| Compound | Symmetry | Theory | Average electron effective mass [m_e] |
|---|---|---|---|
| monoclinic BeHgTe2 | Cm, no. 8 | r²SCAN+rVV10 | 0.25 |
| CsP15 | P-1 | r²SCAN+rVV10 | 1.20 |
| monoclinic C2H6N2O2 | P2_1/c, no. 14 | r²SCAN+rVV10 | 2.60 |
| monoclinic C18H16N4O | C2/c, no. 15 | r²SCAN+rVV10 | 18.00 |
| rhombohedral ClNpO | R-3m, no. 166 | r²SCAN+rVV10 | 1.70 |
| AcCoTcO6 | P312 | r²SCAN+U | 7.30 |
| BaGaSnH | P3m1 | r²SCAN | 0.05 |
| rhombohedral FrIO6Sr2 | R3, no. 146 | r²SCAN | 0.58 |
| triclinic C10H10Br2HgN6O2 | P-1, no. 2 | r²SCAN+rVV10 | 8.70 |
| LiTl2MnBr5 | Cmc21 | r²SCAN+U+rVV10 | 0.68 |
| trigonal F6MgMnSn | P312, no. 149 | r²SCAN+U | 0.69 |
| tetragonal Cl4FInK2 | P4/mmm, no. 123 | r²SCAN+rVV10 | 0.56 |